Simulation summary

Task: estimate the r²SCAN+D3(BJ) result for InSiTe3 [C2/m].
Answer: mean electron effective mass 0.52 electron masses

Q: What does r²SCAN+rVV10 give for tetragonal Bi1 Ga2 Ir4 Nb4 Sb1 [I-4, tetragonal] (remark: doubtful)?
A: The mean electron effective mass is 0.27 electron masses.

Task: estimate the PBEsol result for monoclinic Al2 Nb1 O8 Ta1 [P2, monoclinic].
Answer: mean electron effective mass 1.60 electron masses

Q: What does rVV10 give for a sheet of VTe2H [R3m] (1 layer)?
A: The mean electron effective mass is 0.67 electron masses.

Task: estimate the r²SCAN+D3(BJ) result for a two-dimensional crystal of trigonal I2 La2 Pb1 [P-3m1, trigonal] (2-layer).
Answer: mean electron effective mass 0.30 electron masses

Q: What does r²SCAN give for tetragonal Al2 La1 Lu1 O6 [P4/mmm, tetragonal]?
A: The mean electron effective mass is 0.51 electron masses.

Q: What does r²SCAN give for rhombohedral Ca3 O8 V2 [R-3m, rhombohedral]?
A: The mean electron effective mass is 2.25 electron masses.

Q: What does HSE06+D3 give for a two-dimensional crystal of triclinic Ag1 B1 Se2 [P-1, triclinic] (1-layer slab)?
A: The mean electron effective mass is 0.57 electron masses.

Q: What does rev-vdW-DF2 give for rhombohedral Ba1 Cl1 Sb1 Sr1 [R3m, rhombohedral] (remark: doubtful)?
A: The mean electron effective mass is 0.42 electron masses.

Task: estimate the LDA result for orthorhombic Al4 As4 Ga1 P1 [Imm2, orthorhombic] (remark: doubtful).
Answer: mean electron effective mass 0.32 electron masses

Q: What does LDA give for rhombohedral As1 Cl6 Li1 Na1 Rb1 [R3, rhombohedral]?
A: The mean electron effective mass is 1.21 electron masses.

Q: What does r²SCAN give for LuSc3C2F4 [Cm] (remark: doubtful: it relaxed to a cell whose proportions differ from the given one's by over 8%)?
A: The mean electron effective mass is 0.64 electron masses.